First-principles data

Substitutional lead on the beryllium site in wurtzite BeO (P6<sub>3</sub>mc) (with the pure elements as reservoirs) was studied in HSE06 (remark: not checked against measurements), where its defect formation energy of the -2 charge state for E<sub>F</sub> at the valence band edge equals 26.46 eV.
Si<sub>3</sub>H<sub>8</sub>* → SiH<sub>3</sub>SiH<sub>2</sub>SiH<sub>2</sub>* + H* on Ru/Si-terminated CsCl-type RuSi(110) with 7.2 Cl/nm² preadsorbed (0.97 nm² cell) was studied in r²SCAN+rVV10//rev-vdW-DF2 (remark: the same calculation in rev-vdW-DF2 missed its lab check on clean surfaces' barriers; the surface itself rearranges; the layer rearranges into a higher form than its reference, and a lower one may exist; the barrier may be too high, as the path starts above the reactants' lowest state; the saddle has no imaginary mode on a rigid slab; the saddle is mainly another motion than the bond's breaking), where its activation energy of the reverse reaction from the separately adsorbed products equals 0.25 eV.
the reaction Rh(acac)(CO)2* → Rh(CO)2* + acac* on Rh(211) precovered with 7.9 O per nm² (1.78 nm² cell, acac: acetylacetonate) was studied in harmonic transition-state theory on RPBE//rev-vdW-DF2 (remark: the surface itself rearranges; DFT didn't follow the whole path; may be too fast, as any rise to the separated fragments isn't counted), where its log10(reaction probability per collision from the gas) at 300 °C, site blocking by the layer ignored equals -21.0.
the gas-phase protolysis Sc(MeCp)3 + N2H4 → Sc(NH2NH)(MeCp)2 + MeCpH (MeCpH: 1-methylcyclopentadiene) was studied in ωB97M-V//ωB97X-D3(BJ), where its Eckart tunneling correction factor for the highest transition state at 100 °C equals 3.2, its Eckart tunneling correction factor for the highest transition state at 200 °C equals 2.1, its Eckart tunneling correction factor for the highest transition state at 300 °C equals 1.7 and its Eckart tunneling correction factor for the highest transition state at 400 °C equals 1.5.
the gas-phase ligand exchange Rh(EtCp)(cod) + AlCl3 → Rh(cod)Cl + Al(EtCp)Cl2 (cod: 1,5-cyclooctadiene) was studied in ωB97X-D3(BJ), where its d(Rh-C) for the reacting bond of reactant 1 equals 2.21 Å, its Mayer bond order in reactant 1 of the Rh–C bond involved in the reaction equals 1.80, its first reactant's Hirshfeld charge on rhodium equals 0.35 e, its length of the aluminum–chlorine bond that reacts in the second reactant equals 2.07 Å, its MBO of the reacting Al–Cl bond in reactant 2 equals 1.27 and its Hirshfeld partial charge on the Al atom of the second reactant equals 0.54 e.
Sr on Hf's site next to Ti on Hf's site in HfZrO4 (Pc) (polar orthorhombic phase, Hf and Zr in alternate (001) planes, charge -2, atom: Ti with 7 O at 1.79 to 2.57 Å, part of the defect) was studied in r2SCAN, where its Ti Bader charge q (ground state) equals 2.29 e.
Within DD-r²SCAN, substitutional nickel on the zinc site in zincblende ZnS (F-43m) (net spin 2 μB at charge 0 and 1 μB at charge -1) (remark: such values missed their lab check) is found to have a classical (Franck-Condon) emission energy for radiative electron capture at charge 0 of 0.89 eV, a vertical defect-to-conduction-band transition energy, initial charge -1 of 1.42 eV, an E<sub>em</sub> for hole capture at q = -1 (vertical, if radiative) of 2.52 eV and a vertical hole photoionization energy of the defect in charge state 0 of 3.04 eV.
Within PBEsol ΔSCF on r²SCAN+rVV10 geometries, a surface N atom (bonded to 3 Al, and to C of the adsorbate; 0.1 Å below the adsorbate-free surface's top heavy atom) beside intact adsorbed CoCp(CO)2 on clean (10-10) surface of AlN (coverage 1.08 per nm²) (remark: its lab check passed, but had no case like this) is found to have a N 1s binding energy (referenced to the vacuum level of the adsorbate-free surface, calibrated to one measured line) of 402.69 eV and a N 1s CLS relative to the substrate component of 1.34 eV.
Within r²SCAN+rVV10, (0001)-oriented wurtzite Al<sub>0.75</sub>Y<sub>0.25</sub>N between short-circuited hafnium-terminated HfN(111) electrodes (8 cation planes thick, ordered alloy with zigzag chains of the rarer cation, rock-salt HfN strained to fit the film, abrupt single-domain model, planes counted from the interface that the polarization points away from) (remark: not checked against measurements) is found to have an out-of-plane polar off-centering of cations relative to anions in cation plane 7 of 0.59 Å and an out-of-plane polar off-centering of cations relative to anions in cation plane 8 of 0.57 Å.
substitutional F at the O site in a-InGaZnO with In:Ga:Zn = 2:1:2 (at an O site originally bonded to Ga at 1.82 Å, In at 2.17 Å, In at 2.27 Å, In at 2.31 Å) was studied in HSE06 (remark: a learned potential made the glass; not checked against measurements; one site in one model), where its Fermi level, counted upwards from the conduction band minimum, at which the ion takes two electrons and parts into a neutral O vacancy and a distant ion (charge +1) equals 0.89 eV.
An O atom (bonded to 2 In and 2 Zn; 3.30 Å from the defect) at interstitial H (charge -1; as H on metal; nearest metals Zn at 1.7 Å, In at 1.9 Å, Zn at 2.6 Å, In at 3.2 Å and In at 3.3 Å) in amorphous In-Ga-Zn oxide (In:Ga:Zn = 5:1:3) was studied in HSE06 on r²SCAN geometries (remark: such values missed their lab check; a learned potential made the glass; usually not the lowest form at this charge; includes a lasting rearrangement of the glass), where its nuclear quadrupole coupling constant C_Q of ¹⁷O equals -1.48 MHz.
Within r2SCAN, InAs (F-43m) (in shear on (111) along [11-2], other stresses relaxed) is found to have an interatomic distance of the most elongated In-As neighbor pair at 0% applied shear strain of 2.646 Å, an interatomic distance of the most elongated In-As neighbor pair at 1.4% applied shear strain of 2.646 Å, an interatomic distance of the most elongated In-As neighbor pair at 3.5% applied shear strain of 2.647 Å, an interatomic distance of the most elongated In-As neighbor pair at 7% applied shear strain of 2.650 Å, an interatomic distance of the most elongated In-As neighbor pair at 10.5% applied shear strain of 2.654 Å and an interatomic distance of the most elongated In-As neighbor pair at 14% applied shear strain of 2.660 Å.
Within r2SCAN, an O atom (bonded to 1 Ga and 3 Zn; 3.40 Å from the defect) at interstitial H (charge -1; as H on metal; nearest metals Zn at 1.7 Å, Ga at 1.7 Å, Ga at 2.8 Å, Ga at 3.0 Å and Ga at 3.4 Å) in amorphous gallium zinc oxide with an atomic Ga:Zn ratio of 2:1 (remark: such values missed their lab check; a learned potential made the glass; usually not the lowest form at this charge) is found to have a nuclear quadrupole coupling constant C_Q of ¹⁷O of 2.17 MHz and an EFG tensor asymmetry of 0.77.
Substitutional silicon on the hafnium site paired with the lithium interstitial in baddeleyite-type HfO<sub>2</sub> (in its lowest form at each charge) was studied in HSE06 (remark: not checked against measurements), where its (+1/-1) transition level above the valence band equals 4.54 eV, its d(E<sub>T</sub> − E<sub>V</sub>)/dp, +1/-1 level equals 43 meV/GPa and its pressure dependence of the (+1/-1) level depth below E<sub>C</sub>, d(E<sub>C</sub> − E<sub>T</sub>)/dP equals -43 meV/GPa.
one Mg atom on free-standing single-layer 1T-PtSe<sub>2</sub> with one Pt atom removed was studied in RPBE on r²SCAN+rVV10 geometries (remark: not checked against measurements; may not be converged; a trap on the path costs more to leave; from below, a trap on the path costs more to leave; leaving the opening costs more; this method shows no barrier at that structure), where its penetration barrier from above, relative to the landing site equals -0.12 eV.
The reaction Si-OH + CH3OH → Si-OCH3 + H2O of one molecule with one Si-OH bond in amorphous SiO<sub>2</sub> network averaging 1/6 OH group per Si atom (model stoichiometry Si<sub>36</sub>O<sub>75</sub>H<sub>6</sub>) (at one 1.61 Å bond picked as typical, with the attacked Si bonded to 4 O, and the leaving O to 1 H and 1 Si at an angle of 123° to the bond) was studied in r²SCAN on r²SCAN+rVV10 geometries (remark: not checked against measurements; the glass is a bond-switching model; other bonds change too), where its encounter complex energy relative to the infinitely separated molecule and glass equals -0.36 eV.
Within r²SCAN+rVV10, MgCp2 adsorbed on fluorinated bixbyite Y2O3(111), with 3.1 bridging F per nm² (coverage 0.52 per nm², intact) (remark: partly dissociated, with a bond stretched by over 18%) is found to have a shortest bond from adsorbate C to surface Y of 2.75 Å, a shortest bond from adsorbate Mg to surface O of 2.05 Å, a largest change in magnesium-carbon bond length on adsorption of 1.555 Å and a largest change in C–C bond distance upon adsorption of -0.016 Å.
A Ga atom (with a share of the trapped electrons; neighbours O at 1.86, 1.88 and 1.89 Å; nearest metal Zn at 2.45 Å; 1.65 Å from the defect) at an O vacancy (charge 0; the missing O was bonded to 2 In, 1 Ga and 1 Zn; nearest metals Zn at 1.6 Å, Ga at 1.7 Å, In at 2.4 Å, In at 2.6 Å and In at 3.5 Å) in amorphous In-Ga-Zn oxide (In:Ga:Zn = 2:3:1) was studied in HSE06 on r²SCAN geometries (remark: such values missed their lab check; a learned potential made the glass; the sign means little, as η is near 1), where its gallium-71 quadrupolar coupling C_Q equals -6.6 MHz and its EFG tensor asymmetry equals 0.93.
Cd on In's site next to a vacancy of P in zinc-blende InP (F-43m) (in its lowest form at each charge) was studied in HSE06, where its lowest principal value of the force dipole tensor at defect charge q = +2, Fermi level at the top of the valence band (positive when it dilates the crystal) equals 8.5 eV, its middle eigenvalue of the elastic dipole tensor, charge state +2, E<sub>F</sub> at the valence band maximum (positive for lattice expansion) equals 11.2 eV and its largest eigenvalue of the defect force-dipole tensor at charge +2, with the Fermi level at the valence band edge (positive when the defect expands the lattice) equals 11.2 eV.
the gas-phase ligand exchange Ru(acac)2(CO)2 + AlH3 → RuH(acac)(CO)2 + AlH2(acac) (acac: acetylacetonate) was studied in ωB97M-V//ωB97X-D3(BJ) (ωB97X-V for some structures) (remark: not checked against measurements; one step's saddle wasn't found in DFT), where its enthalpy change at 298 K from the separated reactants to the singlet activated complex of step 1 of 2 equals -48.7 kJ/mol.
An added Cl atom (bonded to 1 Si at 2.08 Å; 0.5 Å into the amorphous SiO2 from the Si0.75Ge0.25/SiO2 interface at the channel's lower face) at a Si dangling bond (backed by two Ge and one Si) with added Cl (charge 0; 0.1 Å into the Si0.75Ge0.25 from the Si0.75Ge0.25/SiO2 interface at the channel's lower face) in a stack of HfO2/SiO2 on Si0.75Ge0.25(001) strained to Si was studied in HSE06 ΔSCF (remark: atoms' shifts narrowly missed their lab check; one small model of the interface; the alloy is an ordered stand-in), where its Cl 2p3/2 core-level energy below the Si<sub>0.75</sub>Ge<sub>0.25</sub> valence band maximum, with one-point calibration to experiment equals 198.59 eV.
Within harmonic transition-state theory on r²SCAN+rVV10//rev-vdW-DF2, the reaction Ti(N(CH3)2)4* → Ti(CH3NCH2)(N(CH3)2)3* + H* on Si-terminated C54-TiSi2(111) precovered with 3.9 N(CH3)2 per nm² (1.82 nm² cell) (remark: the same calculation in rev-vdW-DF2 missed its lab check on clean surfaces' barriers; the search may have missed a lower arrangement of the layer; may be too fast, as any rise to the separated fragments isn't counted) is found to have a log10(k<sub>f</sub>/s⁻¹) at 200 °C of -4.2, a log10(k<sub>f</sub>/s⁻¹) at 300 °C of -1.4, a log10(k<sub>f</sub>/s⁻¹) at 400 °C of 0.7 and a log10(reaction probability per collision from the gas) at 300 °C, site blocking by the layer ignored of -14.6.
Tc on Zn's site in wurtzite ZnO (P63mc) (charge +3, spin 1, about C3v symmetry, nucleus: O with 4 Zn at 1.90 to 2.00 Å, 4.36 Å from the atom with the most spin, mean of 6 alike) was studied in PBEsol on HSE06 geometries, where its ¹⁷O isotropic hyperfine coupling constant equals -1.27 MHz, its anisotropic part b of the ¹⁷O hyperfine interaction (A∥ = a<sub>iso</sub> + 2b) equals -0.48 MHz, its ¹⁷O quadrupolar coupling constant C<sub>Q</sub> equals -0.80 MHz and its ∫(ρ↑ − ρ↓) dV over the atom's Voronoi cell equals 0.005 electrons.
Within r²SCAN+rVV10, a Ti adatom on Zn(0001) (remark: functionals disagree on its spin) is found to have a distance to the closest Zn atom at the energetically most favorable site of 2.42 Å, a height above the topmost atom of the clean surface at the most stable adsorption site of 1.70 Å, a Bader charge at the lowest-energy site of 0.95 e and an unsigned Hirshfeld spin moment of the adatom in its ground-state adsorption site of 1.48 μB.
zb-GaN:Zn,Sn with Zn on 8.33% and Sn on 8.33% of cation sites (stress-free, one quasi-random Ga40Zn4Sn4N48 cell) was studied in HSE06 on r²SCAN+rVV10 geometries (remark: this method missed its lab check), where its calculated VBM–CBM gap (counting any defect levels) equals 2.10 eV.
A Zn atom (neighbours O at 1.84, 1.86 and 1.93 Å; nearest metal Zn at 2.73 Å; 2.46 Å from the defect) at an O vacancy (charge +2; the missing O was bonded to 1 In and 3 Zn; nearest metals Zn at 2.0 Å, Zn at 2.2 Å, Zn at 2.5 Å, In at 2.6 Å and In at 3.3 Å) in amorphous In-Zn oxide (In:Zn = 1:5) was studied in r2SCAN (remark: such values missed their lab check; a learned potential made the glass), where its QCC C_Q for Zn-67 equals 55.2 MHz and its EFG tensor asymmetry equals 0.47.
The reaction Sn-O-H* + SiH3(NiPr2) → Sn-O-SiH3* + HNiPr2 (next cycle's ligand exchange; following O-H* + SnCl4 → O-SnCl3* + HCl and then O-SnCl3* + H2O → O-SnCl2(OH)* + HCl and then O-SnCl2(OH)* + H2O → O-SnCl(OH)2* + HCl and then O-SnCl(OH)2* + H2O → O-Sn(OH)3* + HCl; the grafted Sn is bonded to one O and one OH of the surface) on α-cristobalite SiO2(101) with 4.9 single silanols per nm² (1.63 nm² cell) was studied in r²SCAN+rVV10 (remark: the starting surface has a lower form), where its top of the slab's occupied states referenced to vacuum before the step equals -7.86 eV and its lowest unoccupied eigenvalue of the slab prior to the step (E<sub>vac</sub> = 0) equals -2.91 eV.
an MFM capacitor at V = 0 (film: Pca21 Hf<sub>0.5</sub>Zr<sub>0.5</sub>O<sub>2</sub> (001), both electrodes: TiN (111) with Ti termination) (8 cation planes thick, ordered alloy, rock-salt TiN strained to fit the film, abrupt single-domain model, polarization counted from cubic fluorite, with Ta in place of all the outermost cations and 1/2 O added for each outermost cation at its top interface, polarized toward the top interface) was studied in PBEsol on r²SCAN+rVV10 geometries (remark: not checked against measurements), where its out-of-plane internal field E<sub>int</sub> in the film (positive if parallel to the polarization) equals 1.2 MV/cm.
an N dangling bond back-bonded to two Si with F added, near the interface of Si<sub>3</sub>N<sub>4</sub> with the polar faces of Al<sub>0.25</sub>Ga<sub>0.75</sub>N (3.3 Å into the amorphous Si3N4 from interface 1, the metal face, (0001), of Al0.25Ga0.75N against Si3N4) was studied in HSE06 (remark: one site in one model; the passivant doesn't stay bonded at the defect; the defect moves or rebonds away from this site), where its integrated spin density in charge state -2 equals 0.00 μB, its F–Si bond length, the shortest bond of the F atom, in charge state -2 equals 1.711 Å and its intrinsic atomic orbital charge, F atom, q = -2 equals -0.59 e.
Within PBEsol, an ordered alloy with Zn on 1 of 16 Mo sites in Mo (Im-3m) (neutral Mo15Zn cell of symmetry Pm-3m) is found to have an average cell edge a reduced to the host unit cell of 3.124 Å.
Y on Al's site next to Zn on Al's site in alpha-Al2O3 (R-3c) (charge +2, spin 3/2, about C1 symmetry) was studied in r²SCAN on HSE06 geometries (remark: the ground state is unsure), where its N↑ − N↓ summed over all Al atoms equals -0.06 electrons, its N↑ − N↓ summed over all O atoms equals 3.00 electrons, its N↑ − N↓ summed over all Y atoms equals 0.01 electrons and its N↑ − N↓ summed over all Zn atoms equals 0.05 electrons.
α-Ga2O3 (R-3c) with Hf on 1.56% of the Ga sites (6.5×10²⁰ cm⁻³) (periodic array of neutral dopants, at the undoped r2SCAN lattice) was studied in r2SCAN (remark: not checked against measurements), where its change in the Fermi level's height above the CBM on including SOC (rigid bands of the undoped host filled with as many electrons) equals 0.000 eV.